crystal & symmetry & theory & K$_0$ [GPa] \\
\hline
TaNbWSi6 & P2 & PET-MAD-S 1.6 (machine-learned potential) & 179 \\
Zr6Si2Al & P-62m & GGA-PBEsol & 121 \\
MoNi$_6$Al & No. 123 & PET-OMat-S (machine-learned potential) & 199 \\
Al$_2$TaAsO$_8$ & No. 65 & HSE06 hybrid DFT & 239 \\